compound, space group, functional, formation energy per atom [eV atom⁻¹]
Nb4PtSiSb2, "I4/mcm, tetragonal", r²SCAN, -0.43